DFT-r2SCAN run on Ti2MoC [C2/m] finished: lowest zone-centre optic mode frequency (negative when imaginary) = 124.8 cm-1
DFT-r2SCAN run on K2ScRuO6 [Fm-3m], cell parameters taken from K2LaRuO6 finished: computed bandgap = 0.00 eV
DFT-PBEsol run on Te [R-3], P = 1.5 GPa (remark: without LO-TO splitting) finished: top zone-centre optical mode = 130 cm-1 [lab value: Te (phase not stated) at ambient pressure: highest zone-centre phonon 142 cm⁻¹ (single crystal, 300 K, transverse mode, E perpendicular to c, infrared reflectivity oscillator fit)]
DFT (LDA) run on SrLaAu2P2 [P-3m1], uniaxially strained by -3.6% along [11-20], zero transverse strain finished: mean density of states in a window of roughly ±0.2 eV centred on EF = 0.365 states/eV per atom
DFT-PBEsol run on Be2Si2P3Sb [C2] finished: S-wave velocity of the polycrystalline material = 4.302 km/s, Debye characteristic temperature from elastic data = 539.1 K
DFT-PBEsol run on BaAgSeF [P4/nmm], uniaxially strained by +3% along [100], zero transverse strain finished: total energy per atom referenced to zero strain = 5.897 meV/atom, longitudinal stress in uniaxial tension (+) or compression (−) = 2.853 GPa
vdW-DF-cx run on Mn2FeSi [P4/mmm] finished: formation energy = -0.27 eV/atom
PET-OMat-S (machine-learned potential) run on Ba2AlTaO6 [Fm-3m], at 15 GPa finished: volume per atom = 12.1 Å^3/atom